Calculated properties

r2SCAN+rVV10 predicts that wurtzite AlN with Si on 6.25% of the cation sites and compensating vacancies on 2.08% of the cation sites ((0001) film at -3% biaxial strain, one quasi-random Al44Si3N48 cell) has a density of 3.417 g/cc, an effective frequency of polar phonons polarised perpendicular to c of 714 cm^-1 and a c-axis effective polar phonon wavenumber of 659 cm^-1.